Computed values

compound, symmetry, measured, theory, ρ [g/cm3], ΔE vs. competing phases [meV/atom], energy of cohesion [eV atom⁻¹], N(EF) [per eV per atom]
GdH2, Fm-3m, density = 7.08 g/cm³, r2SCAN, 7.16, -23, 3.64, 0.23